Simulation summary

Crystal & Space group & Theory & Remark & Result \\
\hline
Al7PAs4Sb2 & R3m, no. 160 & PET-MAD-S 1.6 (machine-learned potential) & - & G_H 35.91 GPa; isotropic Young's modulus in the Voigt–Reuss–Hill (VRH) scheme 90.59 GPa; elastic constant C11 114.8 GPa; elastic constant C12 39.22 GPa; elastic constant C13 32.72 GPa; elastic constant C33 131.2 GPa \\
KAgMgSeS & P-1, no. 2 & PET-MAD-S 1.6 (machine-learned potential) & - & G_H 9.27 GPa; isotropic Young's modulus in the Voigt–Reuss–Hill (VRH) scheme 23.82 GPa; Poisson's ratio (Voigt–Reuss–Hill average) 0.285; v_L (polycrystal) 2.991 km s⁻¹; v_t (polycrystal) 1.640 km s⁻¹; Debye temperature from elastic constants 181.0 K \\
intermetallic ZrCuAl2 & Cmcm, no. 63 & PET-OMat-S (machine-learned potential) & - & G_H 56.27 GPa; isotropic Young's modulus in the Voigt–Reuss–Hill (VRH) scheme 145.2 GPa; Poisson's ratio (Voigt–Reuss–Hill average) 0.290; v_L (polycrystal) 5.998 km s⁻¹; v_t (polycrystal) 3.261 km s⁻¹; Debye temperature from elastic constants 426.5 K \\
K2H2Se & C2/c & DFT (PBEsol) & - & G_H 7.06 GPa; isotropic Young's modulus in the Voigt–Reuss–Hill (VRH) scheme 18.77 GPa; Poisson's ratio (Voigt–Reuss–Hill average) 0.329; v_L (polycrystal) 3.383 km s⁻¹; v_t (polycrystal) 1.706 km s⁻¹ \\
intermetallic Mn5Ga & Cmmm, no. 65 & MACE-MPA-0 (machine-learned potential) & doubtful: it relaxed to a cell whose proportions differ from the given one's by over 8% & G_H 74.10 GPa; isotropic Young's modulus in the Voigt–Reuss–Hill (VRH) scheme 192.5 GPa; Poisson's ratio (Voigt–Reuss–Hill average) 0.299; v_L (polycrystal) 5.663 km s⁻¹; v_t (polycrystal) 3.033 km s⁻¹; Debye temperature from elastic constants 442.6 K \\
intermetallic OsNi5 & Cmmm, no. 65 & MACE-MPA-0 (machine-learned potential) & - & G_H 106.6 GPa; isotropic Young's modulus in the Voigt–Reuss–Hill (VRH) scheme 277.4 GPa; Poisson's ratio (Voigt–Reuss–Hill average) 0.302; v_L (polycrystal) 5.693 km s⁻¹; v_t (polycrystal) 3.034 km s⁻¹; Debye temperature from elastic constants 446.3 K \\
PoTeSe4 & P2/m, no. 10 & rVV10 & - & G_H 15.23 GPa; isotropic Young's modulus in the Voigt–Reuss–Hill (VRH) scheme 39.62 GPa; highest Gamma-point phonon wavenumber of the calculated cell 195.1 cm-1; mixing enthalpy with respect to R-3m TeSe2 and R-3m PoSe2 1.561 meV atom⁻¹; Poisson's ratio (Voigt–Reuss–Hill average) 0.301 \\
Ti3Mo3Ge2Si & P-62m & PET-MAD-S 1.6 (machine-learned potential) & - & G_H 76.97 GPa; isotropic Young's modulus in the Voigt–Reuss–Hill (VRH) scheme 200.2 GPa; elastic constant C11 281.2 GPa; elastic constant C12 132.7 GPa; elastic constant C13 116.6 GPa; elastic constant C33 226.2 GPa \\
ScW2B6 & P6/mmm & DFT (PBEsol) & - & G_H 195.0 GPa; isotropic Young's modulus in the Voigt–Reuss–Hill (VRH) scheme 480.5 GPa; elastic constant C11 599.2 GPa; elastic constant C12 126.1 GPa; elastic constant C13 215.2 GPa; elastic constant C33 395.7 GPa \\
ZnTiO3 & Cmc21 & PET-MAD-S 1.6 (machine-learned potential) & - & G_H 73.83 GPa; isotropic Young's modulus in the Voigt–Reuss–Hill (VRH) scheme 192.8 GPa; energy difference ΔE with respect to the R-3 phase 55.32 meV atom⁻¹; Poisson's ratio (Voigt–Reuss–Hill average) 0.306; v_L (polycrystal) 7.206 km s⁻¹; v_t (polycrystal) 3.810 km s⁻¹ \\
Ta3Ni2 & I4/mmm & EAM (force field) & - & G_H 32.23 GPa; isotropic Young's modulus in the Voigt–Reuss–Hill (VRH) scheme 89.68 GPa; elastic constant C11 140.2 GPa; elastic constant C12 132.2 GPa; elastic constant C13 127.2 GPa; elastic constant C33 207.8 GPa \\
Sr2Ag2S2Se & C2/m, no. 12 & DFT (PBEsol) & - & G_H 24.03 GPa; isotropic Young's modulus in the Voigt–Reuss–Hill (VRH) scheme 62.51 GPa; highest Gamma-point phonon wavenumber of the calculated cell 264.0 cm-1; Poisson's ratio (Voigt–Reuss–Hill average) 0.301; v_L (polycrystal) 4.026 km s⁻¹; v_t (polycrystal) 2.149 km s⁻¹ \\
KSr2O6I & R-3, no. 148 & SevenNet-l3i5 (machine-learned potential) & - & G_H 21.69 GPa; isotropic Young's modulus in the Voigt–Reuss–Hill (VRH) scheme 56.64 GPa; elastic constant C11 104.1 GPa; elastic constant C12 37.72 GPa; elastic constant C13 15.71 GPa; elastic constant C33 93.94 GPa \\
barium calcium bismuth oxide Ba4CaBi2O2 & P4/mmm, no. 123 & MACE-MPA-0 (machine-learned potential) & - & G_H 16.92 GPa; isotropic Young's modulus in the Voigt–Reuss–Hill (VRH) scheme 43.89 GPa; elastic constant C11 53.36 GPa; elastic constant C12 32.95 GPa; elastic constant C13 21.32 GPa; elastic constant C33 66.08 GPa \\
Cu2HgGeS3Se & Cm, no. 8 & PET-MAD-S 1.6 (machine-learned potential) & - & G_H 26.22 GPa; isotropic Young's modulus in the Voigt–Reuss–Hill (VRH) scheme 69.48 GPa; Poisson's ratio (Voigt–Reuss–Hill average) 0.325; v_L (polycrystal) 4.185 km s⁻¹; v_t (polycrystal) 2.132 km s⁻¹; Debye temperature from elastic constants 259.0 K \\
TiSe2Br2 & C2/m, no. 12 & PET-OMAD-S+D3(BJ) (machine-learned potential) & - & G_H 21.74 GPa; isotropic Young's modulus in the Voigt–Reuss–Hill (VRH) scheme 53.39 GPa; Poisson's ratio (Voigt–Reuss–Hill average) 0.228 \\
IrTeI & P3m1 & PET-MAD-S 1.6+D3(BJ) (machine-learned potential) & - & G_H 17.93 GPa; isotropic Young's modulus in the Voigt–Reuss–Hill (VRH) scheme 45.50 GPa; elastic constant C11 98.25 GPa; elastic constant C12 25.70 GPa; elastic constant C13 22.44 GPa; elastic constant C33 25.52 GPa \\
ZrTa2W3 & P2/m & MACE-MPA-0 (machine-learned potential) & - & G_H 72.95 GPa; isotropic Young's modulus in the Voigt–Reuss–Hill (VRH) scheme 199.1 GPa; Poisson's ratio (Voigt–Reuss–Hill average) 0.365; v_L (polycrystal) 4.652 km s⁻¹; v_t (polycrystal) 2.146 km s⁻¹; Debye temperature from elastic constants 276.9 K \\
Cd3SSeTe & Cm, no. 8 & Stillinger-Weber (force field) & - & G_H 28.68 GPa; isotropic Young's modulus in the Voigt–Reuss–Hill (VRH) scheme 72.50 GPa; Poisson's ratio (Voigt–Reuss–Hill average) 0.264; v_L (polycrystal) 4.006 km s⁻¹; v_t (polycrystal) 2.269 km s⁻¹; Debye temperature from elastic constants 245.6 K \\
CdAl2SeTe3 & P1, no. 1 & MACE-MPA-0 (machine-learned potential) & - & G_H 16.67 GPa; isotropic Young's modulus in the Voigt–Reuss–Hill (VRH) scheme 42.33 GPa; Poisson's ratio (Voigt–Reuss–Hill average) 0.270; v_L (polycrystal) 3.381 km s⁻¹; v_t (polycrystal) 1.898 km s⁻¹; Debye temperature from elastic constants 197.6 K \\
ordered Hg0.4Zn0.6S0.2Se0.8 & R3m, no. 160 & Stillinger-Weber (force field) & - & G_H 25.71 GPa; isotropic Young's modulus in the Voigt–Reuss–Hill (VRH) scheme 68.07 GPa; elastic constant C11 106.6 GPa; elastic constant C12 48.88 GPa; elastic constant C13 42.63 GPa; elastic constant C33 98.52 GPa \\
beryllium lithium vanadium oxide BeLiVO4 & I-4, no. 82 & DFT-LDA & - & G_H 41.21 GPa; isotropic Young's modulus in the Voigt–Reuss–Hill (VRH) scheme 102.0 GPa; elastic constant C11 106.7 GPa; elastic constant C12 33.72 GPa; elastic constant C13 47.83 GPa \\
strontium calcium silicide SrCaSi & P42/mmc, no. 131 & SevenNet-0 (machine-learned potential) & - & G_H 12.28 GPa; isotropic Young's modulus in the Voigt–Reuss–Hill (VRH) scheme 32.81 GPa; elastic constant C11 50.09 GPa; elastic constant C12 31.19 GPa; elastic constant C13 18.89 GPa; elastic constant C33 62.06 GPa \\
AuGaSiSe4 & I-4, no. 82 & PET-OMAD-S (machine-learned potential) & - & G_H 19.58 GPa; isotropic Young's modulus in the Voigt–Reuss–Hill (VRH) scheme 50.37 GPa; elastic constant C11 55.12 GPa; elastic constant C12 23.21 GPa; elastic constant C13 34.82 GPa; elastic constant C33 63.54 GPa \\